Calculated properties

With rev-vdW-DF2, we obtain for Ir(111) with one Ir atom 2.2 Å below the surface replaced by Sb (remark: this method missed its lab check on pure metals) a substitution energy of Sb for Ir (Sb referenced to gas-phase SbH3 minus 3/2 H2, Ir to solid Ir) of -0.34 eV and an E_segr from a like site at 4.4 Å depth to this site (negative if exothermic) of -0.23 eV.

With ωB97M-V//PBE0-D3(BJ), we obtain for gaseous IrCp(CO)(NCMe) (NCMe: acetonitrile) a ground-state spin multiplicity of 1.

With LC-ωPBE-D3(BJ)/SMD//B3LYP-D4, we obtain for the aqueous-phase reaction between HF and Sn(OH)2(CH3)(OSn(OH)3) producing Sn(OH)3(CH3) and SnF(OH)3 (undissociated molecules at 1 mol/L in pure water, no explicit solvent) (remark: checked against only a few measurements; the continuum hydrates HF too weakly) a free energy of reaction ΔGr (T = 25 °C) of -32.2 kJ/mol.

With DD-r2SCAN, we obtain for Os on Si's site in alpha-quartz SiO2 (space group P3221) (net spin 2 μB at charge 0 and 3 μB at charge -1, in a metastable form at charge 0) (remark: a lower electronic state was found; such values missed their lab check) a vertical luminescence energy for conduction-band electron capture, initial defect charge 0 of 3.06 eV, a vertical photoionization energy for electron emission from charge state -1 of 6.06 eV, a vertical emission energy for radiative capture of a hole by the defect in charge state -1 of 4.52 eV and an E_abs for hole photoemission to the valence band from q = 0 (vertical) of 7.52 eV.

With PBE0-D3(BJ)//ωB97X-D3(BJ), we obtain for the gas-phase dissociative electron attachment e⁻ + PdOCl → PdCl + O⁻ (remark: not checked against measurements) a thermochemical threshold Eth(0 K) of 1.18 eV.

With ωB97M-V/SMD//B3LYP-D4, we obtain for the first intermediate in the aqueous cleavage of the Si-N bond of Si(NH2)3-NHSiH3 (a cluster model of silicon nitride) by water (helped by ethylenediamine) (3 further explicit waters, etchant at 1 mol/L, associative path; at this point: adduct) a Si-N Wiberg bond order (bond to the leaving group) of 0.74, a net atomic charge of the silicon centre from intrinsic atomic orbitals of 1.69 e, a charge of the departing N atom in the intrinsic atomic orbital basis of -1.17 e and a Si-O Wiberg bond order (new bond) of 0.32.

With PBE0-D3(BJ)//ωB97X-D3(BJ), we obtain for the loss of H⁻ from TaH5 on gas-phase electron attachment to leave neutral TaH4 (remark: not checked against measurements) a thermochemical threshold Eth(0 K) of 2.01 eV.

Calculations on Ge (germanium) (space group Fd-3m) (in biaxial tension in (100), equal strains in the plane, free along its normal) with DFT (r2SCAN) yield a separation r(Ge–Ge) of the neighboring atoms pulled apart most when biaxially strained by 10% of 2.569 Å, a separation r(Ge–Ge) of the neighboring atoms pulled apart most when biaxially strained by 12% of 2.589 Å, a separation r(Ge–Ge) of the neighboring atoms pulled apart most when biaxially strained by 14% of 2.606 Å, a separation r(Ge–Ge) of the neighboring atoms pulled apart most when biaxially strained by 16% of 2.621 Å, a separation r(Ge–Ge) of the neighboring atoms pulled apart most when biaxially strained by 17.3% of 2.631 Å and a separation r(Ge–Ge) of the neighboring atoms pulled apart most when biaxially strained by 18% of 2.635 Å.

With ωB97M-V//ωB97X-D3(BJ), we obtain for gaseous HfMeF (name: fluoro(methyl)hafnium) a contribution of hafnium 5d atomic orbitals to the molecular orbital holding the excess electron in the relaxed anion of 89 %, a contribution from outside the free atoms' occupied shells to the extra electron's orbital in the optimised anion of 9 % and an RMS radius of the excess-electron orbital in the relaxed anion of 1.7 Å.

With r2SCAN with a full core hole, we obtain for an O atom (neighbours Zn at 1.85 Å (which has 3 O), Ga at 1.92 Å (4 O), Zn at 2.14 Å (4 O), In at 2.41 Å (6 O); 1.92 Å from the defect) at an O vacancy (charge +2; the missing O was bonded to 1 Ga and 2 Zn; nearest metals Zn at 2.0 Å, Zn at 2.0 Å, Ga at 2.6 Å, Ga at 2.9 Å and In at 3.7 Å) in glassy InGaZnO4 (1 eV broadening, energy scale calibrated to ZnO's measured peak) (remark: not checked against measurements; a learned potential made the glass; includes a lasting rearrangement of the glass) an O K-edge σ_abs at peak 1 of 3 of 1.21 Mb, a σ_abs at O K-edge peak 2 of 3 of 0.72 Mb and an O K-edge absorption cross section at the 3rd of 3 peaks of 0.65 Mb.

With ωB97M(2)//PBE0-D3(BJ), we obtain for the gas-phase reaction CF2 → CF + F a bond dissociation enthalpy at 298 K of 516.3 kJ/mol.

With rev-vdW-DF2, we obtain for a 4-atom W nucleus on F-covered α-Al2O3(0001) with an areal density of 15.3 bridging F atoms per nm² (unreacted with the surface) (remark: the same calculation in r2SCAN+rVV10 missed its lab check; the flat form isn't level) an energy of the heaped or upright form less the flat-lying form of -0.10 eV.

With optB88-vdW//rev-vdW-DF2, we obtain for the dissociation of CH3CHCH* into CH3CCH* and H* on Si-terminated hexagonal MoSi2(10-11) (remark: not checked against measurements) a reaction energy with each species adsorbed separately of -0.19 eV.

With optB88-vdW//rev-vdW-DF2, we obtain for breakdown of Mo(CH2CHCHCH2)(CH2CHCCH2) already adsorbed on molybdenum (110) into Mo(CH2CHCHCH2)* and CH2CHCCH2* (remark: this method puts whole depositions too far uphill) a reaction energy with each species adsorbed separately of -0.34 eV.

With transition-state theory on rev-vdW-DF2//r2SCAN+rVV10, we obtain for the reaction HfCl4 → HfCl3* + Cl* at a full inhibitor layer of butanal (bound by butanal → C4H7O* + H*; 3.8 per nm²), less one molecule per cell, on bare TiSi2(001) in the C54 phase (1.57 nm² cell, gas at 10 Pa) (remark: not checked against measurements; other bonds change too; the inhibitors move aside, over an unknown barrier; the product can fall back, so it assumes a further step that takes 1 s; the slab has a lower form; with estimated vibrations) a log10 of the net rate per site in s⁻¹ at 150 °C, ignoring competing reactions of 4.0, a log10 of the net rate per site in s⁻¹ at 250 °C, ignoring competing reactions of 3.4 and a log10 of the net rate per site in s⁻¹ at 350 °C, ignoring competing reactions of 1.6.

With rev-vdW-DF2, we obtain for solid Ga(C3H9Sb)Cl3 (C3H9Sb has SMILES [CH3][Sb]([CH3])[CH3]) (molecular crystal, space group Pnma, 4 formula units per primitive cell) (remark: this method missed its lab check on differences between like compounds; probably too high, as the crystal has no thermal expansion or disorder; a very soft mode may overstate the entropy and pressure) an entropy change from crystal to vapour at 298 K and a pressure of 1 bar of 228 J/(mol K).

Calculations on interstitial hydrogen in zincblende gallium monoarsenide (space group F-43m) with DFT (r2SCAN) yield a Q_Bader(H), q = +1 of -0.32 e and a Q_Bader(H), q = -1 of -0.48 e.

With DFT (r2SCAN), we obtain for m-phase HfO2 (P21/c) with a tellurium content of 12.5% of all cations (stress-free, one quasi-random Hf28Te4O64 cell) a mean static dielectric constant at fixed strain of 21.4, a minimum principal value of the static relative permittivity tensor at fixed strain of 18.2, an intermediate principal static dielectric constant (strain-clamped) of 22.0 and a highest principal component of the static clamped-strain permittivity of 24.2.

Calculations on the hcp Ru(0001) / 7.2 Cl atoms per nm² / CsCl-type RuAl(110) junction (listed from the bottom up, matched at 15:8 surface cells, strained by up to 2%, close-packed rows parallel) with DFT-PBEsol (remark: the same calculation in r2SCAN missed its lab check; an idealized interface; the parted faces rebuild; a lower structure may exist) yield a W_sep (weakest cleavage plane) of 2.05 J/m2.

Calculations on the aqueous cleavage of the Si-O bond of Si(CH3)3-OSi(OH)3 (a cluster model of a silylated oxide or low-k film) by HF with HCl (3 further explicit waters, etchant at 1 mol/L, its parts already together, direct path with no adduct) with ωB97M-V/SMD//B3LYP-D4 (remark: this method missed its lab check; the change with temperature is unreliable) yield an overall free-energy barrier ΔG‡ (80 °C, largest climb from the reactants or any earlier minimum) of 97.8 kJ/mol and a log10 of the reaction rate per bond in 1/s from the Eyring equation at 80 °C with the preassociated etchant complex at 1 M of -1.6.

With RPBE//r2SCAN+rVV10, we obtain for the reaction Ge2H6(g) → GeH3* + GeH3* (dissociative adsorption) at two neighbouring rebonded atoms at a step's foot (bare Si and bare Si) on otherwise H-covered Si(001)-2×1 with rebonded SB steps (4.73 nm² cell) (remark: r2SCAN+rVV10 missed its lab check on barriers; other bonds change too; the product isn't quite the equation's) a barrier for the reverse reaction of 1.38 eV.

With r2SCAN+rVV10 on rescaled r2SCAN geometries, we obtain for interstitial sulfur diffusion in Pd (palladium) (space group Fm-3m) (remark: not checked against measurements; run without spin, though r2SCAN would give the crystal moments) a classical energy barrier to three-dimensional migration (no ZPE) of 1.13 eV and an activation energy for three-dimensional migration including r2SCAN zero-point energy of 1.11 eV.

With RPBE ΔSCF on r2SCAN+rVV10 geometries, we obtain for a Ta atom (bonded to 4 N) of gaseous (tert-butylimido)tris(ethylmethylamido)tantalum (Ta(NtBu)(NEtMe)3) (isolated molecule) (remark: its lab check passed, but lacked some of these elements; less sure for a transition metal in a compound) a Ta 4f7/2 chemical shift referenced to the tantalum atom bonded to 5 Cl in the free TaCl5 molecule of -4.71 eV.

Calculations on a C atom (in C2H6N; bonded to 3 H and N; C-N 1.44 Å) of reacted Zr(NMe2)4 (split into C6H18N3Zr (on O and Zr) and C2H6N (on Zr)) on clean m-ZrO2(-111) (coverage 0.75 per nm²) with r2SCAN on r2SCAN+rVV10 geometries (remark: other products may be lower) yield a ground-state q_Bader(C) of 0.33 e, a final-state Bader charge of C, including the core-hole charge of -0.79 e and an extra electrons in the adsorbate's Bader volumes with the core hole relative to the ground state (overestimate of charge transfer) of 0.20.

With transition-state theory on PBEsol, we obtain for one Rh adatom on pseudomorphic 2 ML Rh/Ru(0001) (remark: not checked against measurements; functionals disagree on its spin; the added element's arrangement is assumed) a k_hop per path along the easiest direction (T = 25 °C) of 2.3e+07 s⁻¹, a k_hop per path along the easiest direction (T = 100 °C) of 2.5e+08 s⁻¹, a k_hop per path along the easiest direction (T = 250 °C) of 3.6e+09 s⁻¹ and a k_hop per path along the easiest direction (T = 400 °C) of 1.6e+10 s⁻¹.

With PBE0-D3(BJ)//ωB97X-D3(BJ), we obtain for the dissociation of AlOCl2 into AlCl2 and O in the gas phase (remark: not checked against measurements) a ΔE_diss(0 K) of 4.41 eV.

Calculations on Al-doped polar orthorhombic ZrO2 (Pca2₁) with Al on 6.25% of cation sites and charge-compensating vacancies on 1.56% of O sites (stress-free, one quasi-random Zr30Al2O63 cell, single domain, axis 1 the long one and 3 along the polarization as counted from fluorite) with hybrid DFT (HSE06) (remark: not checked against measurements) yield a stress-form piezoelectric constant (e31) of -1.25 C/m2, a stress-form piezoelectric constant (e32) of -1.64 C/m2, a stress-form piezoelectric constant (e15) of -0.18 C/m2 and a stress-form piezoelectric constant (e24) of 0.97 C/m2.

Calculations on a Si atom (bonded to 4 O at 1.62 to 1.63 Å; 5.8 Å into the amorphous SiO2 from the interface) in a stack of nitrided SiO2 film on a 4H-SiC(11-20) substrate with HSE06 ΔSCF (remark: atoms' shifts narrowly missed their lab check; one small model of the interface; the frozen core made Si's shifts 12% too large in test molecules; includes this model's interface dipole) yield an EB − ⟨EB⟩ for Si 2p (average taken inside the 4H-SiC) of 3.02 eV.

Calculations on brookite TiO2 with 4 La for Ti and 2 O vacancies in 8 formula units (lowest arrangement found, stress-free) with DFT (LDA) (remark: the same calculation in r2SCAN+rVV10 missed its lab check; the rutile cell is probably only metastable; the rutile cell is partly reconstructed; the brookite cell is probably only metastable; the brookite cell is partly reconstructed; these methods wrongly put other TiO2 phases below rutile; the brookite cell's phonons weren't tested) yield a total-energy difference (this phase minus rutile) of -42.7 meV per formula unit.

Calculations on the reaction PhPO3H2 → C6H6O3P* + H* (by O-H scission; PhPO3H2 = phenylphosphonic acid) on bare W(110) (1.13 nm² cell) with r2SCAN+rVV10 (remark: not checked against measurements) yield a ΔEr for forming the adsorbed products from the non-interacting reactants, with the surface annealed of -6.34 eV.

Calculations on an excess carbon atom in a-Ti42Si8N50 (in one cell, at the highest saddle of the easiest endless path, with nearby atoms N 1.33, Ti 2.09, Ti 2.15, Ti 2.22 Å away, without zero-point energy) with DFT (r2SCAN) (remark: not checked against measurements; for H in metallic glasses such barriers are mostly above the measured ones; a learned potential made the glass) yield an activation energy of permeation (per atom, from diamond) of 2.94 eV.

Calculations on one He atom in Al2SiO5 with an amorphous structure (at one cell's bottleneck, in a ring of 4 Al, 2 Si and 6 O atoms, centred 1.73 Å from the nearest atom of the undisturbed glass, closest contact He to O 2.11 Å, at the transition state) with r2SCAN+rVV10 (remark: a learned potential made the glass) yield an ω_harm of the guest (highest mode, fixed host) of 700 cm^-1 and a 2nd highest harmonic vibrational wavenumber of the guest in the rigid glass of 350 cm^-1.